First-principles data

* Zn2SnSiAs4 [I-42m], (100) surface, 11.4 Å film: r²SCAN CBM depth below vacuum 4.71 eV
* orthorhombic Ag2BaTe2 [#62], (010) face, t_film = 4.6 Å: HISS CBM depth below vacuum 2.74 eV
* Rb2TeCl6 [I4/m], (101) surface, 5.9 Å film: PBEsol CBM depth below vacuum 3.46 eV
* Ni2Ge3O8 [C2/m], (110) surface, 4.9 Å film: r2SCAN+rVV10 CBM depth below vacuum 4.85 eV
* tetragonal CuInMg2S4 [#121], (100) face, t_film = 5.6 Å: HSEsol CBM depth below vacuum 3.52 eV
* tetragonal AsGaIn4Sb4 [#119], (100) face, t_film = 4.5 Å: HSE06 CBM depth below vacuum 3.73 eV
* FrPbSb [C2/m], (010) surface, 9.2 Å film: HSE06 CBM depth below vacuum 2.87 eV
* orthorhombic CuNaTe3Zr [#62], (100) face, t_film = 14.7 Å: HISS CBM depth below vacuum 3.35 eV
* orthorhombic AgIn2SbTe2 [#36], (110) face, t_film = 13.7 Å: r2SCAN+D4 CBM depth below vacuum 3.98 eV
* RbScS2 [R-3m], (11-20) surface, 5.7 Å film: PBEsol CBM depth below vacuum 2.73 eV
* hexagonal KSbSr [#194], (10-10) face, t_film = 10.0 Å: mTASK CBM depth below vacuum 0.86 eV
* orthorhombic OSr2Te [#63], (010) face, t_film = 14.6 Å: HSE06 CBM depth below vacuum 1.36 eV